Mn₄GaAlN₂ [P6̄m2, No. 187], using the Ti₄GaAlN₂ cell parameters
functional: PBEsol+DMFT
largest lasting moment of a d shell in the paramagnet: 3.043 μB
largest instantaneous moment of a d shell: 3.372 μB